Computed values

Formula & System & Functional & Remark & Thermochemical onset at 0 K [eV] \\
\hline
gas-phase ion-pair formation e⁻ + AgCl(CNMe) → Ag(CNMe)⁺ + Cl⁻ + e⁻ & CNMe: methyl isocyanide & ωB97M-V//ωB97X-D3(BJ) & not checked against measurements & 6.27 \\
the gas-phase dissociative electron attachment e⁻ + GeCl3(OH) → GeCl2(OH) + Cl⁻ & - & PBE0-D3(BJ)//ωB97X-D3(BJ) & not checked against measurements & 0.29 \\
ion-pair production in the gas phase (e + WF5Cl → WF4Cl⁺ + F⁻ + e) & - & PBE0-D3(BJ)//ωB97X-D3(BJ) & not checked against measurements & 10.18 \\
gas-phase electron-impact dissociative ionization TeO(OH)2 + e⁻ → OH⁺ + TeO(OH) + 2e⁻ & - & r²SCAN-D4//ωB97X-D3(BJ) & not checked against measurements & 16.06 \\
the gas-phase dissociative ionization e⁻ + TaClBr → TaCl + Br⁺ + 2 e⁻ & - & CCSD(T)//ωB97X-D3(BJ) & not checked against measurements; includes a large, rough spin-orbit shift; a ground state's spin is unsure & 16.01 \\
F⁻ production by DEA to gas-phase C3F6 with CF2CFCF2 as the neutral fragment & parent molecule: hexafluoropropene & r²SCAN-D4//ωB97X-D3(BJ) & not checked against measurements & 1.53 \\
dissociative (e,2e) reaction of gas-phase GeBr2 leading to neutral GeBr and the Br⁺ ion & - & r²SCAN-D4//ωB97X-D3(BJ) & not checked against measurements & 15.33 \\
gas-phase dissociative electron attachment e⁻ + WOCl4(SMe2) → WOCl4⁻ + Me2S & - & B2GP-PLYP-D3(BJ)//ωB97X-D3(BJ) & not checked against measurements & -2.63 \\
the gas-phase dissociative electron attachment e⁻ + InCl3(NMe3) → InCl2(NMe3) + Cl⁻ & - & PBE0-D3(BJ)//ωB97X-D3(BJ) & not checked against measurements & 0.49 \\
gas-phase dissociative electron attachment e⁻ + SiH2(NMe3) → SiH(NMe3) + H⁻ & - & ωB97M-V//ωB97X-D3(BJ) & not checked against measurements & 2.62 \\
gas-phase dissociative ionization e⁻ + MeNHNH2 → CH3NNH2 + H⁺ + 2 e⁻ & parent molecule: methylhydrazine & ωB97M-V//ωB97X-D3(BJ) & - & 16.74 \\
ion-pair production in the gas phase (e + GaH2(OH) → GaH(OH)⁺ + H⁻ + e) & - & ωB97M-V//ωB97X-D3(BJ) & not checked against measurements & 9.81 \\
the gas-phase dissociative ionization e⁻ + Ni(MeCp)H → NiH + MeCp⁺ + 2 e⁻ & - & B2GP-PLYP-D3(BJ)//ωB97X-D3(BJ) & not checked against measurements; spin-contaminated; a ground state's spin is unsure & 10.95 \\
the gas-phase ion-pair formation e⁻ + NbCl5(OH2) → NbCl5⁻ + H2O⁺ + e⁻ & - & ωB97M-V//ωB97X-D3(BJ) & not checked against measurements & 9.72 \\
gas-phase dissociative ionization e⁻ + HfF4(PMe3) → HfF4⁺ + PMe3 + 2 e⁻ & - & PBE0-D3(BJ)//ωB97X-D3(BJ) & not checked against measurements & 14.81 \\
the gas-phase ion-pair formation e⁻ + InMeCl → InMe⁺ + Cl⁻ + e⁻ & - & r²SCAN-D4//ωB97X-D3(BJ) & not checked against measurements & 6.67 \\
gas-phase dissociative ionization e⁻ + GeH3Et → GeH2Et + H⁺ + 2 e⁻ & - & CCSD(T)//ωB97X-D3(BJ) & not checked against measurements & 17.22 \\
gas-phase ion-pair process e⁻ + InH(OH)2 → InH(OH)⁺ + OH⁻ + e⁻ & - & CCSD(T)//ωB97X-D3(BJ) & not checked against measurements & 9.15 \\
gas-phase electron-impact dissociative ionization SnH2(OH)2 + e⁻ → OH⁺ + SnH2(OH) + 2e⁻ & - & CCSD(T)//ωB97X-D3(BJ) & not checked against measurements & 16.96 \\
H⁻ production by DEA to gas-phase Ru(O)H with RuO as the neutral fragment & - & B2GP-PLYP-D3(BJ)//ωB97X-D3(BJ) & not checked against measurements & 2.17 \\
gas-phase dissociative electron attachment e⁻ + Nb(NtBu)H → NbH⁻ + NtBu & - & B2GP-PLYP-D3(BJ)//ωB97X-D3(BJ) & not checked against measurements; a ground state's spin is unsure; spin-contaminated & 5.13 \\
gas-phase ion-pair formation e⁻ + SeMe(NHMe) → SeMe⁻ + NHMe⁺ (rearranged) + e⁻ & - & ωB97M-V//ωB97X-D3(BJ) & not checked against measurements & 6.47 \\
process e⁻ + ZnCl2(OH2) → ZnCl2⁻ + H2O (DEA, gas phase) & - & B2GP-PLYP-D3(BJ)//ωB97X-D3(BJ) & not checked against measurements & -0.55 \\
the gas-phase dissociative ionization e⁻ + TeOF4 → TeOF3⁺ + F + 2 e⁻ & - & B2GP-PLYP-D3(BJ)//ωB97X-D3(BJ) & not checked against measurements; a ground state's spin is unsure & 14.06 \\
ion-pair production in the gas phase (e + SI2 → SI⁺ + I⁻ + e) & - & r²SCAN-D4//ωB97X-D3(BJ) & not checked against measurements & 7.42 \\
gas-phase electron-impact dissociative ionization e + SnFCl → SnCl⁺ + F + 2e & - & ωB97M-V//ωB97X-D3(BJ) & not checked against measurements & 12.23 \\
electron-induced breakup of a free GeH(CF3) molecule into structurally rearranged Ge(CF3)⁺, a neutral hydrogen atom and 2 outgoing electrons & - & B2GP-PLYP-D3(BJ)//ωB97X-D3(BJ) & not checked against measurements & 10.08 \\
RuF(CO)3⁺ + CO + 2e⁻ channel in electron ionization of gas-phase RuF(CO)4 & - & B2GP-PLYP-D3(BJ)//ωB97X-D3(BJ) & not checked against measurements & 9.25 \\
dissociative (e,2e) reaction of gas-phase ScH2 leading to neutral ScH and the H⁺ ion & - & PBE0-D3(BJ)//ωB97X-D3(BJ) & not checked against measurements; a ground state's spin is unsure & 16.36 \\
gas-phase dissociative ionization e⁻ + ZrCl3(NEt2) → ZrCl3 + NEt2⁺ (rearranged) + 2 e⁻ & - & B2GP-PLYP-D3(BJ)//ωB97X-D3(BJ) & not checked against measurements & 9.11 \\
dissociation of gas-phase GaBr3(CO) on electron capture into neutral Br and a loose fragment complex of overall formula GaBr2(CO)⁻ & - & PBE0-D3(BJ)//ωB97X-D3(BJ) & not checked against measurements & 0.60 \\
gas-phase dissociative electron attachment e⁻ + SiH2(NEt2)2 → SiH(NEt2)2⁻ + H & - & PBE0-D3(BJ)//ωB97X-D3(BJ) & not checked against measurements & 2.75 \\